1. monoclinic hafnium oxide [P2_1/c, no. 14], Sr-for-Hf substitution, charge -1, spin 1/2, about C1 symmetry, nucleus: Hf with 7 O at 2.04 to 2.23 Å, 6.77 Å from the atom with the most spin: HSE06 (remark: this charge is never the stable one; the isotropic part lacks core polarization) ¹⁷⁷Hf A-tensor eigenvalue of smallest magnitude 1.81 MHz, ¹⁷⁷Hf A-tensor eigenvalue of intermediate magnitude 1.87 MHz, ¹⁷⁷Hf HFC principal value A_ii (greatest in magnitude) 2.52 MHz